Simulation summary

zincblende GaAs [F4̄3m], iridium at an interstitial site (Irᵢ), charge -1, atom: As with 3 Ga at 2.43 Å, 2.2 Å from the defect
functional: PBEsol ΔSCF on r2SCAN geometries
remark: such values missed their lab check; one k-point can split like atoms by about 0.3 eV
E_B(As 3d) − E_B(As 3d, perfect crystal): -0.70 eV

reaction AlH(EtCp)* → AlH* + (EtCp)* on Al/Ru-terminated RuAl(110)
functional: RPBE//rev-vdW-DF2
remark: an adsorbate's ring lies on the surface, and has nearly left its metal
reaction barrier measured from the adsorbed reactant: 0.40 eV

wurtzite GaN [P6₃mc], pair made of aluminum incorporated on the gallium sublattice and beryllium incorporated on the gallium sublattice (Al_Ga–Be_Ga), charge 0, spin 1/2, about Cs symmetry, nucleus: Ga with 4 N at 1.94 to 1.95 Å, 4.39 Å from the atom with the most spin, mean of 2 alike
functional: PBEsol on HSE06 geometries
C_Q(⁶⁹Ga): 2.23 MHz
N↑ − N↓ in the atom's Voronoi cell: 0.001 electrons

non-crystalline In-Ga oxide of metal composition In:Ga = 1:2, Ga atom (bonded to 4 O; to 5 O without the defect; 2.44 Å from the defect) at an O vacancy holding one H (charge -1; as H on metal; the missing O was bonded to 1 In and 2 Ga; nearest metals Ga at 1.8 Å, In at 2.1 Å, Ga at 2.4 Å, In at 3.0 Å and Ga at 3.6 Å)
functional: LAK on r2SCAN geometries
remark: such values missed their lab check; a learned potential made the glass; it may ionize in a larger cell; metals trap two of the electrons, and in HSE06 such forms are almost never as stable as charge +1
NQCC C_Q for Ga-71: 21.1 MHz

the aqueous cleavage of the Sn-O bond of Sn(CH3)(OH)2-OSn(OH)2CH3 (a cluster model of a tin-oxo resist) by HF, 3 further explicit waters, etchant at 1 mol/L, a path on which the metal first binds the new group
functional: PBE0-D3(BJ)/SMD//B3LYP-D4
remark: this method missed its lab check; includes the metal's uptake of water; the metal may hold too few waters; forms with a further bridge, which can be much lower, were left out
Gibbs energy change ΔG for forming the prereaction complex from the separated reactants at 25 °C: -14.5 kJ mol⁻¹
G_rel of the 1st TS (forming Sn–F bond, 25 °C, zero at separated reactants): 5.9 kJ mol⁻¹
ΔG of the intermediate vs. separated reactants (bond intact, new ligand other than H2O on the metal, 25 °C): -36.3 kJ mol⁻¹
relative free energy of TS2 at 25 °C (Sn-O cleavage, separated reactants taken as zero): -13.3 kJ mol⁻¹
Gibbs energy ΔG of the post-reactive complex relative to the reactants at infinite separation (25 °C): -26.8 kJ mol⁻¹

LiNbO3-type TaLiO₃, phosphorus incorporated on the tantalum sublattice (P_Ta)
functional: r2SCAN with HSE06 band edges
remark: the host's gap is unsure; the carriers probably lie mostly on the host's atoms
E(2+/0) - E_VBM: 1.73 eV
E_CBM - E(2+/0): 3.70 eV

surface-hydroxylated (0001) α-Al₂O₃ (areal density of bridging OH = 15.3 nm⁻²), O atom (in a molecule with no bond to the surface; bonded to C and Si; accepting 2 H bonds from O) of intact adsorbed SiMe3(OEt), surface coverage 0.73 nm⁻²
functional: HSE06 ΔSCF on r2SCAN+rVV10 geometries
remark: not checked against measurements
core-level O 1s binding-energy shift (relative to O bonded to C and Si in gaseous SiMe3(OEt)): -0.53 eV

gaseous Zn(OH)(iPr-amd), name: (N,N'-diisopropylacetamidinato)(hydroxo)zinc
functional: G0W0@ωB97X-D3(BJ)//ωB97X-D3(BJ)
IE of occupied level 1, numbered from the top with degenerate levels merged: 7.9 eV

dication [Ce(C₃H₆NO₃)(H₂O)₆]²⁺ in water, capped square antiprismatic, doublet, ligand bound by 1 alcohol OH, 1 amine N and 1 carboxyl O, protonated at coordinated alcohol O; ligand, in any protonation state: L-serinate
functional: B3LYP-D4/C-PCM with no outer waters
r(O–H) for the most positive H: 0.971 Å
vibrational ZPE: 638.9 kJ mol⁻¹
coordination number of the Ce center: 9

reaction SiH₃Cl* → SiH₃* + Cl* on Si-terminated TaSi₂(101̄2) precovered with 9.2 Cl per nm², A = 1.53 nm²
functional: optB88-vdW//rev-vdW-DF2
remark: the same calculation in rev-vdW-DF2 missed its lab check on clean surfaces' barriers; the surface itself rearranges; the layer rearranges into a lower form than its reference; the layer has a lower arrangement that the search missed; the barrier may be too high, as the path starts above the reactants' lowest state; counts from the reactant's rearranged layer; the top may be too high, as its layer is in a higher form than the reactant's; may include a further rebuilding of the surface; the layer is metastable
reaction barrier measured from the adsorbed reactant: 2.96 eV

aqueous W-O scission with H₃PO₄ as the etching species (WO₂(OH)-OWO₂OH cluster for WO₃), 6 added explicit waters, c(etchant) = 1 mol/L, via initial addition of the new group to the metal
functional: ωB97M-V/SMD//B3LYP-D4
remark: this method missed its lab check; includes the metal's uptake of water; the metal may hold too few waters; forms with a further bridge, which can be much lower, were left out
Gibbs energy change ΔG for forming the prereaction complex from the separated reactants at 25 °C: -55.5 kJ mol⁻¹
G_rel of the 1st TS (forming W–O bond, 25 °C, zero at separated reactants): -30.4 kJ mol⁻¹
ΔG of the intermediate vs. separated reactants (bond intact, new ligand other than H2O on the metal, 25 °C): -61.2 kJ mol⁻¹
Gibbs energy ΔG of the post-reactive complex relative to the reactants at infinite separation (25 °C): -51.9 kJ mol⁻¹

non-crystalline Ga-Zn oxide of metal composition Ga:Zn = 2:1, O atom (bonded to 3 Ga; to 2 Ga and 1 Zn without the defect; 1.87 Å from the defect) at an O vacancy (charge +2; the missing O was bonded to 2 Ga and 1 Zn; nearest metals Ga at 2.0 Å, Ga at 2.3 Å, Zn at 2.5 Å, Ga at 3.1 Å and Ga at 3.4 Å)
functional: r2SCAN
remark: not checked against measurements; a learned potential made the glass; includes a lasting rearrangement of the glass; without the cell's charged background, about 0.2 eV higher per unit of positive charge; with the core hole its sign may differ
O 1s binding energy shift in the initial-state approximation, relative to the O mean in the pristine film: 0.91 eV
change in the atom's initial-state O 1s binding energy on introducing the defect: 0.90 eV

rutile GeO₂, pair made of chlorine incorporated on the oxygen sublattice and a missing oxygen atom (Cl_O–v_O), at the energy minimum of the migration path
functional: PBEsol
remark: not checked against measurements
minimum principal component of the elastic dipole tensor, charge state +1, Fermi level at the valence band maximum (positive for expansion): -2.3 eV
intermediate principal value of the elastic dipole tensor (positive = expansive) for charge state +1, Fermi level at the VBM: 12.0 eV
P_1 in the +1 charge state for E_F = E_v (elastic dipole principal values ordered P_1 ≥ P_2 ≥ P_3, positive for dilatation of the crystal): 18.5 eV

4H-SiC, pair made of aluminum incorporated on the silicon sublattice and vanadium incorporated on the silicon sublattice, 4H polytype, charge -1, spin 1/2, on the hexagonal site of Si and the quasi-cubic site of Si, about Cs symmetry, nucleus: V with 4 C at 1.92 to 1.98 Å, part of the defect and with the most spin
functional: r2SCAN on HSE06 geometries
remark: transition-metal guests' couplings missed their lab check; the orbital term is left out, and may be large
A_iso(⁵¹V): -14.6 MHz
⁵¹V anisotropic hyperfine coupling constant b (A_∥ = A_iso + 2b): -81.3 MHz

amorphous In-Zn oxide (In:Zn = 2:1), hydroxyl's O at two interstitial H from a split H2 (charge 0)
functional: r2SCAN ΔSCF
remark: a learned potential made the glass
mean O 1s binding energy of 4 sites minus that of all O atoms in the defect-free film: 1.62 eV
minimum ΔE_B(O 1s) over 4 sites, referenced to the mean for O in the defect-free film: 1.17 eV
O 1s chemical shift with respect to the average O 1s binding energy in the defect-free film, highest of 4 sites: 1.99 eV
1σ spread of the O 1s core-level binding-energy shift over 4 sites: 0.34 eV

W adatom on V(110)
functional: transition-state theory on RPBE with PBEsol's prefactor
remark: the same calculation in r2SCAN+rVV10 missed its lab check on barriers; the slab's magnetism may be an artefact
hopping rate per path in the easiest direction at 25 °C: 4.3e+06 s⁻¹
hopping rate per path in the easiest direction at 100 °C: 5.7e+07 s⁻¹
hopping rate per path in the easiest direction at 250 °C: 1.1e+09 s⁻¹
hopping rate per path in the easiest direction at 400 °C: 5.4e+09 s⁻¹